Relaxed structures from a DFT study of Zn on Hf's site near the interface of amorphous HfO2 on amorphous InGaZnO4

They can include metastable forms and reference structures, such as a clean host or a free molecule. Learned potentials proposed many of the starting structures, and made any amorphous part.

A periodic cell (Ga20Hf39In20O160Zn21, charge -1, net moment 1 μB), relaxed in HSE06:
260
Lattice="11 0 0 0 11 0 0 0 26.3517" pbc="T T T"
O 7.936 1.085 0.024
O 6.043 8.439 0.136
In 1.734 9.42 0.158
O 4.38 5.777 0.469
O 3.424 8.352 0.65
O 5.525 0.09 0.73
Ga 0.912 4.31 0.679
Zn 5.192 2.01 0.932
In 9.537 2.15 0.883
O 10.427 5.623 0.879
O 0.221 8.007 1.084
O 7.757 9.763 1.536
Zn 7.038 7.622 1.626
O 7.224 5.511 1.664
In 1.926 1.05 1.911
O 1.876 5.379 1.926
In 9.761 9.55 1.864
In 4.805 9.582 1.855
O 0.766 10.313 1.858
Zn 7.186 0.565 2.041
O 0.827 2.867 1.998
O 3.687 2.166 2.221
Ga 9.032 5.53 2.232
In 3.634 6.658 2.2
O 6.597 2.469 2.341
Ga 0.66 6.763 2.402
O 8.839 7.456 2.356
O 9.264 3.697 2.616
O 9.214 0.955 2.697
Zn 6.131 4.269 2.689
O 5.368 7.774 2.791
Zn 2.962 3.808 2.871
O 3.207 10.465 2.87
O 1.984 7.821 3.11
O 4.528 4.928 3.449
O 5.881 10.845 3.494
O 10.516 5.932 3.629
Ga 1.61 9.617 3.572
Zn 4.28 0.957 3.726
Zn 8.1 2.484 3.742
In 0.125 3.852 3.783
O 10.358 9.311 3.938
O 1.226 0.621 4.112
O 7.71 5.958 4.542
In 9.157 7.598 4.525
In 10.197 0.41 4.596
O 2.025 4.036 4.57
In 5.832 7.131 4.718
Ga 6.873 10.341 4.91
O 3.717 6.842 4.967
O 7.305 8.601 5.014
O 6.874 3.174 5.132
O 10.263 2.652 5.208
O 8.222 0.586 5.315
O 3.766 1.704 5.43
O 2.07 9.426 5.432
In 3.66 4.833 5.538
Ga 7.296 4.772 5.883
In 2.034 0.614 6.085
Zn 5.471 2.123 6.09
Ga 3.026 8.027 6.135
O 5.668 5.581 6.298
O 6.004 0.06 6.393
O 9.939 7.498 6.474
O 10.979 10.746 6.511
O 4.755 8.47 6.767
Zn 0.404 8.8 6.75
Ga 10.659 3.049 6.952
Ga 7.76 0.968 7.115
O 8.337 4.897 7.418
O 1.835 7.435 7.388
O 0.084 4.762 7.451
Ga 4.877 10.136 7.513
O 1.019 1.919 7.613
O 3.31 4.517 7.564
Ga 9.771 6.087 7.591
Zn 5.568 6.942 7.715
O 3.136 10.711 7.715
O 6.481 2.218 7.761
O 9.215 2.171 7.783
Zn 1.761 5.615 8.075
O 8.459 10.608 8.15
In 10.41 0.384 8.44
O 7.181 7.286 8.709
In 7.812 3.454 8.936
O 0.594 9.527 8.854
O 5.731 10.396 9.096
Zn 2.041 2.26 9.168
Ga 4.211 4.535 9.252
O 4.515 6.433 9.262
O 10.236 6.667 9.339
In 7.555 9.189 9.293
Ga 2.369 9.994 9.26
Zn 5.519 1.395 9.47
O 3.94 2.691 9.564
O 6.109 4.479 10.007
O 3.62 8.9 10.02
O 2.398 5.398 10.111
Ga 10.893 8.32 10.073
O 2.162 0.466 10.289
O 7.192 1.963 10.316
O 10.111 0.903 10.405
Ga 3.151 7.133 10.542
O 9.014 3.96 10.618
In 6.318 6.594 10.553
O 9.272 9.005 10.618
Ga 9.613 5.689 10.789
O 1.356 2.756 10.948
O 1.381 7.888 11.081
O 6.478 8.765 11.109
Ga 4.916 9.849 11.097
O 5.036 0.679 11.321
In 8.354 0.682 11.385
Zn 0.659 0.604 11.566
In 3.381 1.851 11.578
Ga 1.693 4.413 11.628
O 8.161 6.424 11.622
Zn 6.774 3.353 11.711
O 10.993 5.22 11.906
O 4.533 6.733 11.874
O 3.466 3.918 12.172
In 9.866 3.251 12.481
In 8.568 8.443 12.547
O 0.288 9.952 12.579
O 4.233 9.427 12.781
O 7.938 2.174 12.912
Ga 4.447 5.227 12.892
Ga 1.036 8.32 12.961
O 8.101 10.509 13.02
O 10.765 1.564 13.187
O 6.166 4.529 13.15
O 2.624 1.021 13.316
O 10.373 7.485 13.361
O 1.993 6.697 13.459
Zn 5.514 8.27 13.497
O 1.136 3.913 13.591
Zn 7.739 5.798 13.713
O 7.215 7.635 13.837
O 9.376 4.616 13.99
Zn 10.259 10.729 13.952
Hf 0.212 5.728 14.135
Zn 3.26 10.324 14.142
Hf 1.414 2.119 14.463
Hf 7.421 0.982 14.64
O 4.245 5.526 14.717
O 1.833 8.856 14.741
O 5.649 2.269 15.076
Hf 2.969 7.141 15.273
O 4.693 8.217 15.325
Hf 5.653 4.245 15.404
O 8.964 10.908 15.399
O 0.654 0.324 15.518
O 8.428 2.368 15.735
O 7.329 5.198 15.661
O 6.082 10.837 15.717
O 2.863 2.632 15.829
O 1.627 5.665 15.833
O 0.086 2.804 15.925
O 10.186 6.018 15.914
O 3.341 10.749 16.044
Hf 9.167 4.283 16.2
Hf 4.501 1.277 16.517
Hf 10 1.174 16.593
Hf 1.276 9.729 16.704
Hf 5.815 9.05 16.781
O 7.486 8.053 16.93
O 2.378 7.858 17.132
O 10.782 8.259 17.13
O 5.366 4.292 17.335
Hf 1.737 3.356 17.464
Hf 0.576 6.41 17.46
O 10.849 4.335 17.655
O 10.44 10.598 17.816
O 5.069 7.419 17.913
O 5.822 1.479 18.029
O 8.28 4.631 17.958
Hf 9.013 8.759 18.131
O 3.445 2.296 18.239
Hf 6.717 6.116 18.168
O 9.306 1.977 18.315
O 2.226 10.253 18.327
O 5.067 9.929 18.517
O 1.009 1.947 18.591
O 2.067 5.149 18.55
O 7.919 10.399 18.552
Hf 3.497 8.508 19.006
Hf 5.179 3.221 19.154
O 8.095 7.191 19.203
Hf 9.791 3.781 19.314
O 10.551 6.123 19.325
Hf 6.263 0.268 19.737
Hf 9.62 0.404 19.651
Hf 2.525 0.838 19.663
O 5.812 5.292 19.703
O 1.62 7.759 19.664
O 9.946 8.963 19.954
O 6.801 2.503 20.157
O 4.519 1.297 20.33
Hf 1.347 5.762 20.384
O 8.601 4.775 20.548
O 0.478 0.166 20.589
O 4.207 7.582 20.647
O 2.946 9.911 20.588
O 0.391 4.023 20.7
O 9.656 2.192 20.77
O 4.108 3.858 20.776
O 8.044 0.152 20.913
Hf 9.226 6.682 20.925
Hf 0.753 9.119 21.021
O 2.23 2.002 21.325
O 5.891 9.964 21.469
Hf 4.644 5.718 21.6
Hf 7.495 3.528 21.749
O 0.135 7.024 21.737
Hf 0.354 2.214 21.87
O 7.867 7.831 21.855
O 2.513 5.93 21.995
Hf 4.079 2.386 22.317
O 6.488 5.202 22.286
Hf 4.135 9.136 22.257
Hf 7.837 9.784 22.414
O 10.011 9.537 22.549
O 2.037 8.682 22.567
O 4.113 0.264 22.661
O 6.104 2.439 22.849
O 8.937 5.65 22.87
O 5.064 7.356 23.031
O 4.122 4.304 23.244
O 8.629 2.902 23.284
O 0.522 0.797 23.422
O 0.359 3.371 23.506
Hf 7.225 6.734 23.546
Hf 1.516 6.969 23.467
O 8.435 0.071 23.999
O 3.11 1.926 24.073
O 7.14 8.761 24.106
Hf 9.687 4.381 24.335
O 3.944 9.265 24.395
Hf 10.317 10.399 24.363
Hf 7.158 2.044 24.634
O 0.08 6.012 24.577
O 6.034 0.368 24.671
O 2.959 6.404 24.719
Zn 4.088 0.232 24.852
O 5.856 5.902 24.884
O 0.609 8.626 24.859
Hf 1.235 1.973 24.98
Hf 4.031 4.492 25.221
O 8.468 6.372 25.265
Hf 4.58 7.561 25.298
O 8.236 3.639 25.627
O 5.528 3.112 25.707
Hf 10.159 7.29 25.844
O 9.271 9.21 25.831
Hf 7.204 10.087 25.795
O 10.82 0.728 25.912
O 10.76 3.299 25.931
O 2.304 3.665 25.937
O 2.431 0.438 26.172
Zn 6.985 5.006 26.183

A periodic cell (Ga20Hf39In20O160Zn21, charge -2), relaxed in HSE06:
260
Lattice="11 0 0 0 11 0 0 0 26.3517" pbc="T T T"
O 7.955 1.104 0.046
O 6.028 8.428 0.118
In 1.784 9.431 0.109
O 4.36 5.679 0.438
Ga 0.813 4.33 0.721
O 3.41 8.299 0.671
O 5.553 0.076 0.767
Zn 5.184 1.984 0.91
In 9.605 2.074 0.917
O 10.38 5.622 0.868
O 0.215 7.988 1.102
O 7.766 9.748 1.535
O 7.189 5.467 1.627
Zn 7.014 7.56 1.565
In 4.814 9.54 1.839
In 9.768 9.516 1.848
O 0.787 10.295 1.834
In 1.923 1.047 1.87
O 0.735 2.821 1.994
O 1.822 5.36 1.989
Zn 7.181 0.543 2.056
In 3.614 6.617 2.132
O 3.662 2.17 2.206
Ga 8.994 5.513 2.202
O 6.537 2.431 2.398
O 8.791 7.421 2.354
Ga 0.652 6.787 2.452
O 9.24 3.701 2.633
O 9.197 0.949 2.73
Zn 6.101 4.249 2.672
O 5.349 7.72 2.765
O 3.225 10.469 2.837
Zn 2.951 3.808 2.87
O 1.999 7.819 3.135
O 4.519 4.917 3.47
O 5.878 10.801 3.512
O 10.497 5.936 3.645
Ga 1.652 9.623 3.553
Zn 4.303 0.958 3.693
Zn 8.084 2.479 3.735
In 0.101 3.854 3.789
O 10.317 9.286 3.928
O 1.222 0.586 4.102
O 7.686 5.914 4.534
In 9.121 7.573 4.515
In 10.191 0.379 4.593
O 2.008 3.995 4.577
In 5.806 7.064 4.681
Ga 6.862 10.296 4.929
O 3.707 6.815 5.009
O 7.262 8.547 5.036
O 10.264 2.631 5.212
O 6.901 3.123 5.173
O 8.223 0.524 5.338
O 3.771 1.69 5.412
O 2.085 9.424 5.429
In 3.638 4.804 5.549
Ga 7.288 4.742 5.891
In 2.037 0.601 6.072
Zn 5.47 2.092 6.091
Ga 3.019 8.02 6.151
O 5.659 5.54 6.31
O 5.998 0.038 6.408
O 9.92 7.487 6.467
O 10.98 10.729 6.511
Zn 0.39 8.787 6.735
O 4.731 8.462 6.806
Ga 10.657 3.037 6.95
Ga 7.757 0.952 7.117
O 8.332 4.888 7.423
O 1.809 7.432 7.39
O 0.076 4.752 7.45
Ga 4.867 10.127 7.532
O 1.017 1.907 7.61
O 3.286 4.502 7.575
Ga 9.764 6.079 7.588
Zn 5.574 6.927 7.702
O 3.131 10.723 7.725
O 6.475 2.198 7.772
O 9.212 2.16 7.783
Zn 1.747 5.614 8.086
O 8.456 10.602 8.168
In 10.411 0.375 8.437
O 7.181 7.277 8.708
In 7.812 3.443 8.936
O 0.591 9.527 8.858
O 5.728 10.39 9.113
Zn 2.043 2.257 9.162
Ga 4.207 4.532 9.253
O 4.514 6.427 9.256
O 10.239 6.663 9.335
In 7.553 9.177 9.299
Ga 2.362 9.995 9.264
Zn 5.521 1.393 9.474
O 3.94 2.689 9.566
O 6.108 4.474 10.003
O 3.618 8.899 10.016
O 2.395 5.401 10.112
Ga 10.894 8.315 10.074
O 2.163 0.466 10.294
O 7.195 1.96 10.321
O 10.116 0.901 10.401
Ga 3.152 7.133 10.54
O 9.019 3.957 10.613
In 6.316 6.586 10.553
O 9.273 8.997 10.619
Ga 9.613 5.686 10.786
O 1.359 2.761 10.94
O 1.383 7.89 11.08
O 6.474 8.754 11.107
Ga 4.919 9.85 11.09
O 5.035 0.683 11.324
In 8.362 0.681 11.386
Zn 0.66 0.609 11.568
In 3.381 1.854 11.578
Ga 1.693 4.414 11.631
O 8.162 6.423 11.617
Zn 6.774 3.349 11.712
O 10.995 5.224 11.902
O 4.532 6.731 11.868
O 3.468 3.922 12.169
In 9.869 3.253 12.483
In 8.576 8.443 12.552
O 0.281 9.949 12.57
O 4.237 9.431 12.775
O 7.944 2.176 12.908
Ga 4.447 5.231 12.895
Ga 1.044 8.324 12.962
O 8.082 10.505 13.011
O 6.166 4.532 13.14
O 10.772 1.565 13.181
O 2.622 1.024 13.312
O 10.379 7.488 13.359
O 2 6.699 13.454
Zn 5.522 8.283 13.499
O 1.139 3.915 13.585
Zn 7.739 5.794 13.714
O 7.218 7.633 13.832
O 9.382 4.621 13.984
Zn 10.284 10.731 13.962
Hf 0.22 5.732 14.136
Zn 3.271 10.329 14.143
Hf 1.423 2.124 14.472
Hf 7.419 0.98 14.637
O 4.251 5.534 14.717
O 1.841 8.865 14.729
O 5.648 2.27 15.072
Hf 2.976 7.156 15.274
O 4.698 8.231 15.318
Hf 5.654 4.245 15.411
O 8.969 10.908 15.384
O 0.663 0.334 15.508
O 8.425 2.369 15.723
O 7.335 5.193 15.652
O 6.085 10.836 15.708
O 2.867 2.645 15.828
O 1.632 5.676 15.825
O 0.08 2.812 15.916
O 10.19 6.025 15.906
O 3.34 10.761 16.04
Hf 9.178 4.283 16.197
Hf 4.511 1.282 16.528
Hf 10 1.178 16.583
Hf 1.295 9.748 16.72
Hf 5.831 9.045 16.786
O 7.51 8.064 16.921
O 2.386 7.872 17.126
O 10.791 8.271 17.124
O 5.365 4.279 17.331
Hf 1.753 3.374 17.474
Hf 0.582 6.425 17.456
O 10.865 4.351 17.645
O 10.472 10.614 17.798
O 8.294 4.634 17.947
O 5.091 7.407 17.889
O 5.831 1.471 18.026
Hf 9.025 8.766 18.138
O 3.451 2.299 18.239
Hf 6.733 6.113 18.174
O 9.315 1.984 18.295
O 2.24 10.29 18.331
O 2.08 5.168 18.544
O 5.091 9.918 18.513
O 7.94 10.408 18.54
O 1.01 1.991 18.614
Hf 3.529 8.508 19.035
Hf 5.192 3.212 19.171
O 8.103 7.202 19.207
Hf 9.818 3.775 19.307
O 10.56 6.153 19.311
Hf 9.657 0.408 19.647
Hf 2.537 0.856 19.686
O 5.841 5.275 19.691
O 1.623 7.79 19.657
Hf 6.288 0.261 19.755
O 9.96 9.024 19.948
O 6.819 2.497 20.165
O 4.529 1.279 20.33
Hf 1.361 5.798 20.379
O 8.616 4.764 20.526
O 0.514 0.183 20.592
O 4.214 7.555 20.614
O 2.966 9.934 20.594
O 9.709 2.195 20.738
O 0.394 4.065 20.706
O 4.152 3.835 20.788
O 8.086 0.178 20.906
Hf 9.232 6.667 20.931
Hf 0.767 9.144 21.03
O 2.237 2.041 21.344
O 5.96 9.948 21.435
Hf 4.654 5.734 21.61
Hf 7.489 3.556 21.747
O 0.137 7.044 21.73
Hf 0.364 2.262 21.887
O 7.915 7.851 21.86
O 2.509 5.939 21.992
O 6.516 5.247 22.263
Hf 4.125 9.324 22.325
Hf 4.085 2.326 22.361
Hf 7.853 9.796 22.394
O 2.042 8.701 22.566
O 10.05 9.582 22.556
O 3.964 0.281 22.789
O 8.939 5.653 22.845
O 6.129 2.445 22.868
O 5.073 7.406 23.051
O 8.688 2.901 23.222
O 4.18 4.36 23.189
O 0.555 0.85 23.444
O 0.377 3.426 23.519
Hf 1.527 6.986 23.456
Hf 7.223 6.765 23.559
O 8.452 0.134 23.993
O 7.178 8.807 24.1
O 3.158 2.314 24.231
Hf 9.66 4.421 24.326
Hf 10.337 10.441 24.367
O 3.885 9.219 24.474
Hf 7.236 2.009 24.593
O 0.08 6.04 24.567
O 6.034 0.38 24.704
O 2.932 6.343 24.708
Zn 4.059 0.248 24.78
O 5.873 5.908 24.865
O 0.616 8.653 24.861
Hf 1.235 2.068 24.991
Hf 3.93 4.351 25.139
O 8.489 6.42 25.232
Hf 4.557 7.483 25.274
O 8.166 3.679 25.519
O 5.531 3.133 25.744
Hf 10.162 7.31 25.83
O 9.29 9.248 25.833
Hf 7.196 10.087 25.804
O 10.854 0.746 25.94
O 10.688 3.306 25.927
O 2.201 3.714 26.038
O 2.46 0.46 26.123
Zn 6.79 4.858 26.191

A periodic cell (Ga20Hf40In20O160Zn20), relaxed in r2SCAN:
260
Lattice="11 0 0 0 11 0 0 0 26.3517" pbc="T T T"
In 1.885 9.322 0.131
O 5.273 0.095 0.432
O 6.105 8.457 0.377
O 4.48 5.804 0.527
Ga 0.941 4.3 0.634
In 9.662 2.114 0.894
O 10.419 5.558 0.864
O 3.501 8.233 0.879
Zn 5.241 2.034 1.009
O 0.32 7.937 1.116
O 7.803 9.894 1.556
O 7.261 5.496 1.799
Zn 7.06 7.567 1.817
In 9.846 9.546 1.846
O 0.882 10.255 1.819
In 1.963 1.033 1.895
O 0.804 2.824 1.924
O 1.918 5.339 1.915
In 4.908 9.605 1.891
Zn 7.368 0.665 2.093
O 3.715 2.166 2.227
O 6.676 2.448 2.305
Ga 9.094 5.52 2.266
In 3.725 6.628 2.36
O 8.901 7.497 2.354
Ga 0.748 6.742 2.457
O 9.291 3.668 2.648
O 9.352 0.913 2.68
Zn 3 3.804 2.869
Zn 6.255 4.212 2.901
O 3.278 10.469 2.9
O 5.435 7.806 2.954
O 2.018 7.779 3.247
O 5.925 10.914 3.403
O 4.569 4.854 3.488
O 10.541 5.916 3.63
Ga 1.669 9.602 3.581
Zn 4.286 0.973 3.755
In 0.169 3.818 3.762
Zn 8.248 2.484 3.875
O 10.454 9.319 3.934
O 1.28 0.652 4.096
In 9.23 7.627 4.543
In 10.257 0.39 4.612
O 2.044 4.012 4.561
O 7.753 6.035 4.616
Ga 6.907 10.405 4.846
In 5.884 7.226 4.889
O 6.845 3.282 5.028
O 3.748 6.779 4.983
O 7.408 8.698 5.022
O 8.231 0.701 5.246
O 10.235 2.661 5.2
O 3.794 1.798 5.42
O 2.134 9.454 5.447
In 3.71 4.757 5.566
Ga 7.332 4.811 5.919
In 2.076 0.644 6.088
Zn 5.503 2.175 6.075
Ga 3.038 7.998 6.106
O 6.011 0.096 6.326
O 5.696 5.571 6.369
O 9.99 7.528 6.5
O 0.016 10.755 6.511
O 4.815 8.459 6.71
Zn 0.452 8.817 6.791
Ga 10.671 3.075 6.947
Ga 7.789 0.979 7.099
O 0.123 4.782 7.443
O 8.394 4.888 7.428
O 1.882 7.452 7.412
Ga 4.914 10.14 7.466
O 1.041 1.943 7.592
O 3.314 4.495 7.592
Ga 9.808 6.106 7.604
O 6.514 2.245 7.721
O 3.183 10.735 7.707
O 9.238 2.173 7.776
Zn 5.566 6.942 7.766
Zn 1.789 5.628 8.098
O 8.495 10.589 8.077
In 10.437 0.402 8.453
O 7.216 7.27 8.703
O 0.608 9.531 8.84
In 7.837 3.455 8.949
O 5.771 10.406 9.05
Zn 2.041 2.289 9.159
Ga 2.393 9.995 9.239
Ga 4.231 4.515 9.274
O 4.531 6.422 9.289
O 10.267 6.689 9.35
In 7.585 9.192 9.274
Zn 5.535 1.393 9.452
O 3.957 2.662 9.546
O 6.122 4.457 10.017
O 3.658 8.885 9.956
O 2.4 5.412 10.117
Ga 10.903 8.347 10.089
O 2.148 0.458 10.275
O 7.215 1.936 10.307
O 10.12 0.92 10.421
O 9.035 3.971 10.606
In 6.349 6.58 10.565
Ga 3.158 7.143 10.551
O 9.277 9.039 10.627
Ga 9.636 5.701 10.793
O 1.35 2.765 10.927
O 1.402 7.923 11.09
O 6.491 8.773 11.102
Ga 4.923 9.847 11.059
O 5.062 0.67 11.302
In 8.359 0.635 11.409
Zn 0.666 0.567 11.585
In 3.384 1.828 11.561
Ga 1.704 4.413 11.636
O 8.185 6.434 11.637
Zn 6.772 3.302 11.723
O 0.001 5.218 11.913
O 4.554 6.735 11.897
O 3.498 3.905 12.118
In 9.885 3.23 12.452
In 8.583 8.441 12.583
O 0.235 9.935 12.6
O 4.177 9.391 12.705
O 7.946 2.154 12.932
Ga 4.473 5.193 12.877
Ga 1.025 8.31 12.966
O 6.192 4.509 13.136
O 8.145 10.498 13.092
O 10.767 1.537 13.183
O 2.595 0.983 13.281
O 1.989 6.649 13.436
O 10.372 7.454 13.367
Zn 5.468 8.197 13.377
O 1.167 3.891 13.567
Zn 7.744 5.79 13.705
O 7.178 7.626 13.844
O 9.377 4.593 13.99
Zn 10.23 10.736 13.998
Hf 0.203 5.694 14.141
Zn 3.257 10.285 14.086
Hf 1.408 2.097 14.453
Hf 7.464 0.999 14.691
O 4.229 5.465 14.701
O 1.809 8.816 14.712
O 5.662 2.251 15.079
Hf 2.955 7.067 15.23
O 4.656 8.176 15.213
Hf 5.658 4.224 15.409
O 0.634 0.328 15.549
O 8.997 10.95 15.499
O 7.324 5.207 15.644
O 6.077 10.818 15.67
O 8.435 2.387 15.83
O 2.886 2.611 15.802
O 0.089 2.842 15.886
O 1.614 5.602 15.852
O 10.182 6.041 15.914
O 3.302 10.71 15.967
Hf 9.155 4.309 16.202
Hf 4.48 1.221 16.472
Hf 5.799 9.001 16.64
Hf 1.249 9.707 16.635
Hf 10.05 1.22 16.735
O 7.505 8.078 16.957
O 2.363 7.831 17.073
O 10.761 8.279 17.145
O 5.353 4.305 17.333
Hf 1.723 3.384 17.396
Hf 0.556 6.413 17.494
O 10.806 4.327 17.665
O 5.035 7.393 17.809
O 10.32 10.599 17.945
O 5.778 1.488 17.989
O 8.249 4.706 17.974
Hf 6.714 6.159 18.196
Hf 9.015 8.803 18.169
O 0.974 1.83 18.337
O 3.4 2.308 18.264
O 4.958 9.95 18.274
O 2.181 10.225 18.264
O 9.272 2.018 18.442
O 2.047 5.142 18.528
O 7.883 10.434 18.651
Hf 3.445 8.452 18.83
Hf 5.165 3.226 19.106
O 10.487 6.106 19.342
O 8.002 7.262 19.295
Hf 9.718 3.906 19.355
Hf 6.159 0.168 19.626
Hf 2.435 0.848 19.57
O 1.581 7.698 19.56
O 5.787 5.293 19.706
Hf 9.415 0.464 19.79
O 9.914 8.838 20.033
O 6.784 2.56 20.111
O 4.492 1.238 20.37
Hf 1.332 5.758 20.385
O 4.109 7.428 20.447
O 0.361 0.245 20.534
O 2.858 9.916 20.517
O 0.427 3.944 20.595
O 8.585 4.898 20.647
O 4.069 3.831 20.745
O 9.486 2.287 20.905
O 5.768 9.619 20.9
Hf 9.189 6.902 21
Hf 0.769 9.156 20.993
O 7.802 0.166 21.111
O 2.218 1.928 21.314
Hf 4.647 5.681 21.542
Hf 7.522 3.488 21.711
O 0.164 6.934 21.742
Hf 0.32 2.226 21.837
O 2.52 5.859 22.002
Hf 4.069 8.948 21.952
O 7.856 8.105 22.105
Hf 4.097 2.387 22.223
O 6.49 5.192 22.304
O 2.145 8.595 22.536
O 10.592 9.417 22.551
Hf 6.974 10.006 22.608
O 6.088 2.405 22.837
O 8.935 5.774 22.949
O 4.989 7.346 22.901
O 4.765 10.588 22.919
O 4.103 4.218 23.244
O 0.502 0.828 23.398
O 8.584 2.924 23.362
O 0.35 3.401 23.45
Hf 7.19 6.761 23.544
Hf 1.545 6.934 23.463
O 8.501 10.597 23.93
O 3.187 1.678 23.954
Hf 9.698 4.412 24.324
O 6.635 8.687 24.345
Hf 10.413 10.271 24.277
O 6.305 0.356 24.554
O 0.118 5.969 24.614
Hf 7.128 2.252 24.723
O 3.027 6.423 24.751
Hf 4.25 0.158 24.863
O 5.835 5.894 24.888
O 0.664 8.545 24.9
O 3.629 9.278 24.931
Hf 1.226 1.931 24.95
Hf 4.034 4.563 25.21
O 8.425 6.515 25.331
Hf 4.667 7.57 25.484
O 5.428 3.009 25.663
O 8.195 3.795 25.66
Hf 7.381 10.029 25.836
O 10.871 0.699 25.888
O 10.77 3.286 25.872
O 2.333 3.648 25.869
Hf 10.213 7.245 25.896
O 9.341 9.179 25.924
O 2.475 0.507 26.145
O 7.993 1.135 26.305
Zn 7.048 5.238 26.27
